| compound | symmetry | case | method | remark | CBM depth below vacuum [eV] |
|---|---|---|---|---|---|
| CaCuBi | F-43m | (1 1 0) surface, 4.7 Å film | SOGGA | - | 2.82 |
| YMoO3 | Pnma | (1 0 0) surface, 11.8 Å film | r2SCAN | not the ground state | 2.96 |
| Zn5STe4 | Imm2 | (1 0 0) surface, 6.3 Å film | HSE06 | - | 3.32 |
| K2MgGeS4 | C2 | (1 0 0) surface, 10.6 Å film | HSE06 | - | 2.83 |